{"compound": "Mg2Pd3In3", "space_group": "P63/mcm", "method": "DFT-r2SCAN", "mass density [g/cm³]": 7.98, "energy above the lowest-energy combination of other phases [meV atom⁻¹]": 40, "cohesion energy [eV per atom]": 3.42, "Fermi-level density of states [per eV per atom]": 0.22}
{"compound": "Cu3Cr4Te8", "space_group": "Imm2", "method": "DFT-r2SCAN", "volume per atom [Å3/atom]": 24.3}
{"compound": "Sr3As4", "space_group": "Fdd2", "system": "temperature: 900, carriers: holes, doping: 19", "method": "AMSET, without screening, in r²SCAN with spin-orbit coupling", "p-type carrier mobility at 900 K computed with AMSET [cm2/V·s]": 2, "p-type Seebeck coefficient S (10¹⁹ cm⁻³, 900 K, AMSET) [μV K⁻¹]": 547, "peak thermoelectric power factor (PF) for holes calculated with AMSET at 900 K [μW/(cm K²)]": 5.4}
{"compound": "VCoB3", "space_group": "Cmcm", "system": "(010) surface, no spin", "method": "DFT-r2SCAN", "γ_surf [J m⁻²]": 2.73}
{"compound": "Sr2Ta5O9", "space_group": "P4/mmm", "method": "r²SCAN, from the Fermi surface", "average unscreened plasma frequency [eV]": 3.18}
{"compound": "Ba2GaSn3", "space_group": "P3m1", "system": "element: Ga", "method": "r²SCAN, harmonic", "lowest zone-center optical phonon frequency from r2SCAN (imaginary modes shown as negative) [cm^-1]": 56, "maximum Γ-point phonon frequency ω_max (r²SCAN, no non-analytic term correction) [cm^-1]": 189, "min. cell-doubling phonon freq. (r2SCAN, imaginary as negative) [cm^-1]": 33, "max. imag. phonon freq. (r2SCAN, listed as negative, 0 if none) [cm^-1]": 0, "phonon cutoff frequency from r2SCAN [cm^-1]": 189, "r²SCAN mean phonon frequency [cm^-1]": 96}
{"compound": "karrooite (magnesium dititanate)", "space_group": "Cmcm", "observed": "band gap 3.4 eV (pseudobrookite)", "method": "DFT-r2SCAN", "calculated direct band gap [eV]": 3.30}
{"compound": "SiSeS", "space_group": "Ima2", "system": "(001) surface", "method": "r²SCAN+rVV10", "γ_surf [J m⁻²]": 0.13}